DFT results

GGA-PBE run on (010)-oriented Ca2AgZn surface (space group Amm2), d_slab = 6.1 Å (remark: doubtful: it includes the strain energy of another functional's geometry) finished: specific surface energy = 0.89 J/m^2
GGA-PBEsol run on ordered Mg0.5Zn0.5O (space group R-3m), Mg_Zn (q = 0), biaxial ε∥ = +2.4% in (0001) ({111} in cubic indices), 28 atoms/cell finished: mean outward NN displacement Δr around the defect = -0.020 Å, largest displacement of a host atom = 0.022 Å
GGA-PBEsol run on (010)-oriented ordered Zr0.5Ti0.5Si surface (space group P2_1/m), d_slab = 5.5 Å finished: density of states within about 0.2 eV of the Fermi energy = 0.548 states/eV per atom
GGA-PBE run on ZrSiC2 (space group P3m1) finished: calculated largest spacing between adjacent energy levels near the Fermi level = 0.885 eV, calculated HOMO-LUMO energy gap ΔEHL = 0.885 eV